Calculated properties

r²SCAN run on Si: silicon with 1 C and 2 In added, and 2 Si removed, structure 56371b finished: total energy change from the initial state = -0.52 eV